Relaxed structures from a DFT study of Ta on Mo's site at the ⟨100⟩ edge dislocation in Mo (Im-3m)

They can include metastable forms and reference structures, such as a clean host or a free molecule. Learned potentials proposed many of the starting structures, and made any amorphous part.

The defect in the dipole's cell (Mo587Ta), relaxed in PBEsol with the first 382 atoms held:
588
Lattice="33.1361 0 0 0.0801 30.9729 2.2131 0 0 8.8525" pbc="T T T"
Mo 2.434 0.115 2.214
Mo 5.752 0.269 2.214
Mo 12.323 0.321 2.215
Mo 9.05 0.395 2.215
Mo 0.67 2.172 2.214
Mo 3.99 2.324 2.214
Mo 14.122 2.3 2.215
Mo 7.349 2.524 2.214
Mo 10.694 2.629 2.215
Mo 15.973 4.303 2.215
Mo 32.056 4.253 2.214
Mo 2.166 4.386 2.214
Mo 5.458 4.538 2.214
Mo 12.685 4.525 2.216
Mo 8.857 4.796 2.215
Mo 24.039 6.228 2.215
Mo 20.884 6.273 2.215
Mo 27.196 6.273 2.215
Mo 17.724 6.394 2.215
Mo 30.359 6.372 2.214
Mo 0.39 6.494 2.215
Mo 3.573 6.622 2.215
Mo 11.289 6.626 2.218
Mo 14.548 6.554 2.215
Mo 6.757 6.777 2.215
Mo 19.416 8.543 2.215
Mo 22.511 8.459 2.215
Mo 25.614 8.457 2.215
Mo 28.721 8.528 2.214
Mo 31.82 8.642 2.214
Mo 16.344 8.687 2.215
Mo 1.76 8.773 2.214
Mo 13.34 8.846 2.216
Mo 4.787 8.926 2.214
Mo 7.712 9.121 2.216
Mo 10.466 9.086 2.216
Mo 21.018 10.728 2.215
Mo 24.078 10.677 2.214
Mo 27.144 10.715 2.214
Mo 30.202 10.817 2.214
Mo 17.98 10.856 2.215
Mo 0.104 10.951 2.214
Mo 14.979 11.032 2.215
Mo 3.113 11.105 2.214
Mo 12.019 11.245 2.215
Mo 6.087 11.284 2.215
Mo 9.059 11.44 2.216
Mo 22.566 12.93 2.214
Mo 25.606 12.921 2.214
Mo 19.54 13.039 2.215
Mo 28.644 13.005 2.214
Mo 31.664 13.139 2.214
Mo 16.539 13.212 2.215
Mo 1.531 13.295 2.214
Mo 13.554 13.409 2.215
Mo 4.524 13.46 2.214
Mo 7.526 13.598 2.215
Mo 10.556 13.59 2.215
Mo 24.084 15.144 2.214
Mo 21.055 15.217 2.214
Mo 27.115 15.193 2.214
Mo 30.127 15.33 2.214
Mo 18.055 15.391 2.215
Mo 33.128 15.487 2.214
Mo 2.993 15.645 2.214
Mo 15.066 15.583 2.214
Mo 6.005 15.781 2.215
Mo 9.036 15.83 2.215
Mo 12.066 15.757 2.214
Mo 31.589 17.68 2.214
Mo 1.456 17.835 2.215
Mo 16.581 17.763 2.214
Mo 13.58 17.935 2.214
Mo 4.477 17.969 2.215
Mo 10.555 18.044 2.214
Mo 7.514 18.054 2.215
Mo 2.918 20.157 2.215
Mo 12.102 20.246 2.214
Mo 5.977 20.26 2.215
Mo 9.043 20.297 2.214
Mo 1.3 22.333 2.214
Mo 4.4 22.446 2.214
Mo 13.705 22.431 2.213
Mo 7.506 22.517 2.214
Mo 10.61 22.515 2.213
Mo 2.761 24.602 2.214
Mo 5.925 24.702 2.214
Mo 9.081 24.747 2.214
Mo 12.236 24.702 2.214
Mo 4.29 26.847 2.214
Mo 7.504 26.938 2.214
Mo 10.705 26.945 2.214
Mo 2.599 28.945 2.214
Mo 5.874 29.08 2.214
Mo 12.366 29.101 2.214
Mo 9.124 29.161 2.214
Mo 0.778 0.038 4.427
Mo 4.091 0.192 4.427
Mo 13.983 0.196 4.428
Mo 7.407 0.346 4.428
Mo 10.68 0.395 4.428
Mo 2.322 2.247 4.427
Mo 5.661 2.414 4.427
Mo 12.339 2.514 4.428
Mo 9 2.595 4.428
Mo 17.583 4.215 4.428
Mo 30.44 4.188 4.428
Mo 0.538 4.319 4.428
Mo 14.342 4.405 4.428
Mo 3.791 4.456 4.427
Mo 7.144 4.661 4.428
Mo 10.455 4.899 4.429
Mo 22.459 6.238 4.428
Mo 25.615 6.241 4.428
Mo 19.301 6.326 4.428
Mo 28.774 6.317 4.427
Mo 31.938 6.432 4.428
Mo 16.128 6.475 4.428
Mo 1.97 6.557 4.427
Mo 12.932 6.615 4.43
Mo 5.148 6.69 4.428
Mo 8.415 6.878 4.427
Mo 24.06 8.447 4.428
Mo 20.96 8.493 4.428
Mo 27.167 8.486 4.428
Mo 17.872 8.609 4.428
Mo 30.271 8.582 4.427
Mo 0.225 8.705 4.427
Mo 3.281 8.844 4.428
Mo 14.824 8.769 4.429
Mo 11.86 8.926 4.429
Mo 6.259 9.002 4.428
Mo 9.098 9.301 4.43
Mo 22.546 10.692 4.428
Mo 25.611 10.685 4.427
Mo 19.496 10.786 4.428
Mo 28.675 10.76 4.427
Mo 16.474 10.94 4.428
Mo 31.725 10.88 4.427
Mo 1.613 11.026 4.427
Mo 13.495 11.123 4.428
Mo 4.602 11.191 4.428
Mo 7.555 11.398 4.428
Mo 10.557 11.389 4.429
Mo 24.086 12.912 4.427
Mo 21.05 12.973 4.428
Mo 27.127 12.953 4.427
Mo 18.036 13.118 4.428
Mo 30.156 13.068 4.427
Mo 0.031 13.216 4.427
Mo 15.046 13.31 4.428
Mo 3.028 13.378 4.427
Mo 6.022 13.54 4.428
Mo 12.062 13.508 4.428
Mo 9.043 13.622 4.428
Mo 22.567 15.163 4.427
Mo 25.603 15.153 4.427
Mo 19.554 15.298 4.428
Mo 28.623 15.259 4.427
Mo 31.628 15.407 4.428
Mo 16.56 15.487 4.427
Mo 1.492 15.567 4.427
Mo 4.498 15.715 4.428
Mo 13.567 15.676 4.427
Mo 7.518 15.821 4.428
Mo 10.553 15.811 4.428
Mo 33.089 17.759 4.428
Mo 2.965 17.906 4.428
Mo 15.084 17.856 4.427
Mo 5.994 18.022 4.428
Mo 12.071 18.002 4.427
Mo 9.035 18.062 4.428
Mo 1.396 20.094 4.428
Mo 4.446 20.214 4.428
Mo 13.624 20.189 4.427
Mo 7.51 20.289 4.427
Mo 10.575 20.283 4.427
Mo 2.85 22.392 4.428
Mo 5.954 22.488 4.427
Mo 9.06 22.527 4.427
Mo 12.161 22.481 4.427
Mo 4.346 24.657 4.427
Mo 7.506 24.734 4.427
Mo 10.661 24.736 4.427
Mo 2.68 26.786 4.427
Mo 5.898 26.898 4.427
Mo 12.31 26.905 4.427
Mo 9.107 26.956 4.427
Mo 4.24 29.016 4.427
Mo 7.503 29.132 4.427
Mo 10.745 29.151 4.428
Mo 2.434 0.115 6.641
Mo 5.753 0.269 6.64
Mo 12.323 0.321 6.641
Mo 9.05 0.395 6.641
Mo 0.67 2.172 6.641
Mo 3.99 2.324 6.64
Mo 14.122 2.3 6.641
Mo 7.349 2.524 6.641
Mo 10.694 2.629 6.641
Mo 15.973 4.303 6.641
Mo 32.056 4.253 6.641
Mo 2.166 4.386 6.641
Mo 5.458 4.538 6.64
Mo 12.685 4.525 6.642
Mo 8.857 4.797 6.641
Mo 24.039 6.228 6.641
Mo 20.884 6.273 6.641
Mo 27.196 6.273 6.641
Mo 17.724 6.394 6.641
Mo 30.359 6.372 6.64
Mo 0.39 6.494 6.641
Mo 3.573 6.622 6.641
Mo 11.289 6.626 6.643
Mo 14.548 6.554 6.642
Mo 6.757 6.777 6.641
Mo 19.416 8.543 6.641
Mo 22.511 8.459 6.641
Mo 25.614 8.457 6.641
Mo 28.721 8.528 6.641
Mo 31.82 8.642 6.64
Mo 16.344 8.687 6.642
Mo 1.76 8.773 6.64
Mo 13.34 8.846 6.643
Mo 4.787 8.926 6.641
Mo 7.712 9.121 6.642
Mo 10.466 9.086 6.643
Mo 21.018 10.728 6.641
Mo 24.078 10.677 6.641
Mo 27.144 10.715 6.64
Mo 30.202 10.817 6.64
Mo 17.98 10.856 6.641
Mo 0.104 10.951 6.64
Mo 14.979 11.032 6.641
Mo 3.113 11.105 6.64
Mo 12.019 11.245 6.641
Mo 6.087 11.284 6.641
Mo 9.059 11.44 6.642
Mo 22.566 12.93 6.641
Mo 25.606 12.921 6.64
Mo 19.54 13.039 6.641
Mo 28.644 13.005 6.64
Mo 31.664 13.139 6.64
Mo 16.539 13.212 6.641
Mo 1.531 13.295 6.64
Mo 13.554 13.409 6.641
Mo 4.524 13.46 6.64
Mo 7.526 13.598 6.641
Mo 10.556 13.59 6.641
Mo 24.084 15.144 6.64
Mo 21.055 15.217 6.64
Mo 27.115 15.193 6.64
Mo 30.127 15.33 6.64
Mo 18.055 15.391 6.641
Mo 33.128 15.487 6.64
Mo 2.993 15.645 6.641
Mo 15.066 15.583 6.64
Mo 6.005 15.781 6.641
Mo 9.036 15.83 6.641
Mo 12.066 15.757 6.641
Mo 31.589 17.68 6.641
Mo 1.456 17.835 6.641
Mo 16.581 17.763 6.64
Mo 13.58 17.935 6.64
Mo 4.477 17.969 6.641
Mo 10.555 18.044 6.64
Mo 7.514 18.054 6.641
Mo 2.918 20.157 6.641
Mo 12.102 20.246 6.64
Mo 5.977 20.26 6.641
Mo 9.043 20.297 6.64
Mo 1.3 22.333 6.641
Mo 4.4 22.446 6.641
Mo 13.705 22.431 6.64
Mo 7.506 22.517 6.64
Mo 10.61 22.515 6.64
Mo 2.761 24.602 6.641
Mo 5.925 24.702 6.64
Mo 9.081 24.747 6.64
Mo 12.236 24.702 6.64
Mo 4.29 26.847 6.64
Mo 7.504 26.938 6.64
Mo 10.705 26.945 6.64
Mo 2.599 28.945 6.64
Mo 5.874 29.08 6.64
Mo 12.366 29.101 6.641
Mo 9.124 29.161 6.64
Mo 0.778 0.038 8.854
Mo 4.091 0.192 8.854
Mo 13.983 0.196 8.854
Mo 7.407 0.346 8.854
Mo 10.68 0.395 8.855
Mo 2.322 2.247 8.854
Mo 5.661 2.414 8.854
Mo 12.339 2.514 8.855
Mo 9 2.595 8.855
Mo 17.583 4.215 8.854
Mo 30.44 4.188 8.854
Mo 0.538 4.319 8.854
Mo 14.341 4.405 8.855
Mo 3.791 4.456 8.854
Mo 7.144 4.661 8.855
Mo 10.456 4.897 8.856
Mo 22.459 6.238 8.855
Mo 25.615 6.241 8.855
Mo 19.301 6.326 8.855
Mo 28.774 6.317 8.854
Mo 31.938 6.432 8.855
Mo 16.128 6.475 8.855
Mo 1.97 6.557 8.854
Mo 12.932 6.615 8.857
Mo 5.148 6.69 8.855
Mo 8.415 6.878 8.854
Mo 24.06 8.447 8.855
Mo 20.96 8.493 8.855
Mo 27.167 8.486 8.854
Mo 17.872 8.609 8.855
Mo 30.271 8.582 8.854
Mo 0.225 8.705 8.854
Mo 3.281 8.844 8.854
Mo 14.824 8.769 8.856
Mo 11.86 8.926 8.856
Mo 6.259 9.002 8.855
Mo 9.098 9.301 8.856
Mo 22.546 10.692 8.854
Mo 25.611 10.685 8.854
Mo 19.496 10.786 8.855
Mo 28.675 10.76 8.854
Mo 16.474 10.94 8.855
Mo 31.725 10.88 8.854
Mo 1.613 11.026 8.854
Mo 13.495 11.123 8.855
Mo 4.602 11.192 8.854
Mo 7.555 11.398 8.854
Mo 10.557 11.389 8.855
Mo 24.086 12.912 8.854
Mo 21.05 12.973 8.854
Mo 27.127 12.953 8.854
Mo 18.036 13.118 8.855
Mo 30.156 13.068 8.854
Mo 0.031 13.216 8.854
Mo 15.046 13.31 8.855
Mo 3.028 13.378 8.854
Mo 6.022 13.54 8.855
Mo 12.062 13.508 8.855
Mo 9.043 13.622 8.855
Mo 22.567 15.163 8.854
Mo 25.603 15.153 8.854
Mo 19.554 15.298 8.854
Mo 28.623 15.259 8.854
Mo 31.628 15.407 8.854
Mo 16.56 15.487 8.854
Mo 1.492 15.567 8.854
Mo 4.498 15.715 8.855
Mo 13.567 15.676 8.854
Mo 7.518 15.821 8.855
Mo 10.553 15.811 8.854
Mo 33.089 17.759 8.855
Mo 2.965 17.906 8.854
Mo 15.084 17.856 8.854
Mo 5.994 18.022 8.855
Mo 12.071 18.002 8.854
Mo 9.035 18.062 8.854
Mo 1.396 20.094 8.855
Mo 4.446 20.214 8.854
Mo 13.624 20.189 8.854
Mo 7.51 20.289 8.854
Mo 10.575 20.283 8.854
Mo 2.85 22.392 8.854
Mo 5.954 22.488 8.854
Mo 9.06 22.527 8.854
Mo 12.161 22.481 8.854
Mo 4.346 24.657 8.854
Mo 7.506 24.734 8.854
Mo 10.661 24.736 8.853
Mo 2.68 26.786 8.854
Mo 5.898 26.898 8.854
Mo 12.31 26.905 8.854
Mo 9.107 26.956 8.854
Mo 4.24 29.016 8.854
Mo 7.503 29.132 8.854
Mo 10.745 29.151 8.854
Mo 15.675 0.06 2.214
Mo 24.003 1.822 2.214
Mo 20.753 1.896 2.212
Mo 27.246 1.887 2.214
Mo 30.519 2.026 2.214
Mo 17.466 2.067 2.215
Mo 22.419 4.037 2.214
Mo 25.621 4.036 2.214
Mo 19.203 4.142 2.215
Mo 28.831 4.126 2.215
Mo 22.569 17.379 2.214
Mo 25.597 17.379 2.214
Mo 28.596 17.516 2.215
Mo 19.565 17.555 2.214
Mo 24.07 19.536 2.213
Mo 21.097 19.699 2.214
Mo 27.035 19.699 2.214
Mo 18.136 19.933 2.213
Mo 30.008 19.87 2.215
Mo 33.017 20.023 2.215
Mo 15.137 20.117 2.214
Mo 22.65 21.829 2.213
Mo 25.406 21.873 2.214
Mo 19.776 22.108 2.212
Mo 28.333 22.057 2.214
Mo 31.358 22.203 2.215
Mo 16.773 22.288 2.213
Mo 21.772 24.203 2.211
Mo 26.373 24.197 2.214
Mo 18.573 24.415 2.213
Mo 29.553 24.352 2.214
Mo 32.73 24.481 2.214
Mo 15.4 24.583 2.213
Ta 24.035 26.104 2.214
Mo 20.533 26.423 2.213
Mo 27.656 26.436 2.215
Mo 30.948 26.588 2.214
Mo 1.062 26.721 2.214
Mo 17.181 26.667 2.214
Mo 13.925 26.841 2.214
Mo 22.381 28.433 2.214
Mo 25.736 28.43 2.214
Mo 29.128 28.648 2.215
Mo 19.019 28.675 2.213
Mo 32.447 28.802 2.214
Mo 15.662 28.907 2.214
Mo 24.07 30.588 2.214
Mo 20.79 30.691 2.214
Mo 27.355 30.689 2.215
Mo 17.442 30.913 2.214
Mo 30.678 30.856 2.214
Mo 22.38 1.844 4.427
Mo 25.62 1.839 4.427
Mo 19.111 1.975 4.427
Mo 28.879 1.954 4.428
Mo 32.159 2.099 4.428
Mo 15.796 2.174 4.428
Mo 24.018 4.023 4.428
Mo 20.812 4.078 4.428
Mo 27.223 4.073 4.428
Mo 24.081 17.351 4.427
Mo 27.099 17.436 4.427
Mo 21.061 17.457 4.426
Mo 30.093 17.596 4.428
Mo 18.072 17.657 4.427
Mo 22.572 19.572 4.427
Mo 25.566 19.587 4.427
Mo 19.621 19.831 4.426
Mo 28.52 19.785 4.427
Mo 16.643 20.033 4.427
Mo 31.508 19.95 4.428
Mo 24.027 21.701 4.426
Mo 21.254 21.986 4.429
Mo 26.863 21.975 4.429
Mo 29.838 22.13 4.427
Mo 18.292 22.192 4.426
Mo 32.895 22.27 4.428
Mo 15.246 22.367 4.427
Mo 20.186 24.308 4.425
Mo 27.966 24.286 4.429
Mo 31.146 24.418 4.428
Mo 1.181 24.542 4.427
Mo 17.007 24.501 4.427
Mo 13.825 24.65 4.427
Mo 22.304 26.238 4.448
Mo 25.992 26.321 4.44
Mo 29.33 26.519 4.426
Mo 18.843 26.561 4.425
Mo 32.583 26.656 4.427
Mo 15.55 26.759 4.427
Mo 24.069 28.361 4.43
Mo 20.727 28.535 4.43
Mo 27.446 28.554 4.432
Mo 30.794 28.727 4.427
Mo 17.34 28.795 4.427
Mo 0.957 28.874 4.427
Mo 14.008 29.011 4.428
Mo 22.434 30.623 4.429
Mo 25.705 30.614 4.431
Mo 19.124 30.801 4.427
Mo 29.018 30.776 4.428
Mo 32.34 30.936 4.428
Mo 24.682 24.166 4.459
Mo 15.675 0.059 6.641
Mo 24.003 1.822 6.641
Mo 20.753 1.896 6.642
Mo 27.246 1.887 6.641
Mo 30.519 2.026 6.641
Mo 17.466 2.067 6.641
Mo 22.419 4.037 6.641
Mo 25.621 4.036 6.641
Mo 19.203 4.142 6.641
Mo 28.831 4.126 6.641
Mo 22.569 17.378 6.64
Mo 25.596 17.378 6.641
Mo 28.596 17.516 6.641
Mo 19.565 17.556 6.64
Mo 24.071 19.535 6.64
Mo 21.097 19.697 6.64
Mo 27.037 19.695 6.64
Mo 18.136 19.933 6.64
Mo 30.008 19.869 6.641
Mo 33.017 20.023 6.641
Mo 15.137 20.118 6.64
Mo 22.656 21.828 6.639
Mo 25.413 21.87 6.64
Mo 19.777 22.104 6.638
Mo 28.337 22.052 6.641
Mo 31.359 22.202 6.641
Mo 16.773 22.288 6.64
Mo 21.805 24.208 6.637
Mo 26.35 24.21 6.64
Mo 18.581 24.416 6.639
Mo 29.549 24.352 6.64
Mo 32.73 24.481 6.64
Mo 15.402 24.583 6.64
Mo 23.943 26.106 6.64
Mo 20.527 26.42 6.64
Mo 27.671 26.435 6.641
Mo 30.949 26.588 6.64
Mo 1.063 26.721 6.64
Mo 17.182 26.667 6.64
Mo 13.926 26.841 6.64
Mo 22.392 28.432 6.64
Mo 25.711 28.413 6.641
Mo 29.127 28.648 6.641
Mo 19.025 28.675 6.64
Mo 32.447 28.802 6.641
Mo 15.662 28.907 6.641
Mo 24.068 30.588 6.64
Mo 20.786 30.7 6.64
Mo 27.354 30.691 6.641
Mo 17.441 30.913 6.64
Mo 30.679 30.857 6.641
Mo 21.254 21.986 8.848
Mo 24.682 24.166 8.82
Mo 22.304 26.237 8.83
Mo 25.992 26.321 8.841
Mo 20.727 28.535 8.85
Mo 25.705 30.614 8.85
Mo 22.38 1.841 8.853
Mo 25.62 1.836 8.854
Mo 19.11 1.976 8.853
Mo 28.88 1.955 8.854
Mo 32.16 2.099 8.854
Mo 15.795 2.175 8.854
Mo 24.018 4.023 8.854
Mo 20.812 4.078 8.854
Mo 27.223 4.074 8.854
Mo 24.081 17.351 8.854
Mo 27.099 17.436 8.854
Mo 21.06 17.457 8.853
Mo 30.093 17.596 8.854
Mo 18.072 17.657 8.853
Mo 22.572 19.572 8.853
Mo 25.566 19.587 8.854
Mo 19.621 19.831 8.853
Mo 28.52 19.785 8.854
Mo 16.643 20.033 8.853
Mo 31.508 19.95 8.854
Mo 24.027 21.701 8.852
Mo 26.863 21.975 8.851
Mo 29.838 22.13 8.855
Mo 18.292 22.192 8.852
Mo 32.895 22.27 8.854
Mo 15.246 22.368 8.853
Mo 20.186 24.308 8.852
Mo 27.966 24.286 8.852
Mo 31.146 24.418 8.853
Mo 1.18 24.542 8.853
Mo 17.007 24.501 8.853
Mo 13.824 24.65 8.853
Mo 29.33 26.519 8.855
Mo 18.843 26.561 8.854
Mo 32.583 26.656 8.854
Mo 15.55 26.759 8.853
Mo 24.069 28.361 8.851
Mo 27.446 28.554 8.85
Mo 30.793 28.727 8.854
Mo 17.34 28.795 8.854
Mo 0.957 28.874 8.853
Mo 14.008 29.011 8.854
Mo 22.434 30.623 8.851
Mo 19.124 30.801 8.853
Mo 29.018 30.776 8.854
Mo 32.34 30.936 8.854
